Computed values

With r2SCAN, for the best-conducting or the mean polarisation, we obtain for C8H8Br (C222, orthorhombic) a lowest plasmon resonance energy (max-conductivity or avg. polarization) of 4.12 eV.

Calculations on NiAs-type ScTe (P63/mmc, hexagonal) (wavelength: 633, thickness: 10) with r2SCAN+rVV10, for the best-conducting or the mean polarisation (remark: above a zero of ε1 at 2.02 eV that is too damped to count) yield a lowest plasmon resonance energy (max-conductivity or avg. polarization) of 7.66 eV.

Calculations on U2V2C3 (C2/m, monoclinic) with r2SCAN, for the best-conducting or the mean polarisation (remark: above a zero of ε1 at 0.82 eV that is too damped to count) yield a lowest plasmon resonance energy (max-conductivity or avg. polarization) of 17.46 eV.

Calculations on YSiF (P4/nmm, tetragonal) with r2SCAN, for the best-conducting or the mean polarisation (remark: above a zero of ε1 at 4.22 eV that is too damped to count) yield a lowest plasmon resonance energy (max-conductivity or avg. polarization) of 9.99 eV.

Calculations on Mg5RhPb (P4/mmm, tetragonal) with r2SCAN, for the best-conducting or the mean polarisation (remark: above a zero of ε1 at 1.34 eV that is too damped to count) yield a lowest plasmon resonance energy (max-conductivity or avg. polarization) of 11.88 eV.

Calculations on Ba4PbBi2SnO12 (R-3, rhombohedral) with r2SCAN, for the best-conducting or the mean polarisation yield a lowest plasmon resonance energy (max-conductivity or avg. polarization) of 1.22 eV.

With r2SCAN, for the best-conducting or the mean polarisation, we obtain for Y2ZrIr (Pnma) (wavelength: 633, thickness: 10) (remark: above a zero of ε1 at 1.45 eV that is too damped to count) a lowest plasmon resonance energy (max-conductivity or avg. polarization) of 13.62 eV.

With r2SCAN, for the best-conducting or the mean polarisation, we obtain for AcNb2O6 (P4/mmm, tetragonal) a lowest plasmon resonance energy (max-conductivity or avg. polarization) of 1.60 eV.

With r2SCAN, for the best-conducting or the mean polarisation, we obtain for Pd2Pb5Te2 (R-3m, rhombohedral) a lowest plasmon resonance energy (max-conductivity or avg. polarization) of 13.39 eV.

With r2SCAN, for the best-conducting or the mean polarisation, we obtain for PtZn3 (Pm-3m) (remark: above a zero of ε1 at 3.96 eV that is too damped to count) a lowest plasmon resonance energy (max-conductivity or avg. polarization) of 14.78 eV.

With r2SCAN, for the best-conducting or the mean polarisation, we obtain for Sc7Ti2TaN10 (C2/m, monoclinic) a lowest plasmon resonance energy (max-conductivity or avg. polarization) of 2.01 eV.

Calculations on Ta3Se2 (I4/mmm, tetragonal) with r2SCAN+rVV10, for the best-conducting or the mean polarisation (remark: above a zero of ε1 at 2.81 eV that is too damped to count) yield a lowest plasmon resonance energy (max-conductivity or avg. polarization) of 21.87 eV.